First-principles data

* cubic SrWO4 [Ia-3d], temperature: 150: r²SCAN+U four-phonon scattering fraction for heat-carrying modes at 150 K from the Boltzmann transport equation with r2SCAN+U 5.5 %